HSE06 on r2SCAN geometries gives a Ga atom (bonded to 4 O; 3.49 Å from the defect) at interstitial H (charge -1; as a hydroxyl; nearest metals In at 2.5 Å, Zn at 2.6 Å, In at 2.6 Å, Ga at 2.8 Å and Zn at 2.8 Å) in InGaZnO₄ quenched into the amorphous state at 3 K ps⁻¹ (remark: such values missed their lab check; a learned potential made the glass; it may ionize in a larger cell; metals trap two of the electrons, and in HSE06 such forms are almost never as stable as charge +1) a ⁷¹Ga NMR quadrupolar coupling parameter C_Q of 15.2 MHz.
r2SCAN+rVV10 gives the etch step (*O)3Si(OH) + HF(g) + NH3(g) → (*O)2SiF(OH) + *OH + NH3(g) (HF breaking the Si-O back bond, with NH3 as the proton's relay) on α-quartz SiO2(10-10) with 7.6 vicinal silanols per nm² (1.31 nm² supercell) (remark: this method missed its lab check on barriers) an activation barrier relative to the adsorbed reactants of 1.34 eV, a transition state energy ETS referenced to the free reactants of -0.06 eV and a backward activation energy Ea,b (adsorbed products as reference) of 0.20 eV.